At the LAK on r²SCAN geometries level, an O atom (bonded to 1 In and 3 Zn; 3.18 Å from the defect) at interstitial H (charge +1; as a hydroxyl; nearest metals Zn at 2.3 Å, In at 2.7 Å, In at 2.7 Å, In at 2.8 Å and Zn at 3.0 Å) in InGaZnO₄ quenched into the amorphous state at 3 K ps⁻¹ (remark: such values missed their lab check; a learned potential made the glass) shows an electric quadrupole coupling constant C_Q of the O-17 nucleus of -2.51 MHz.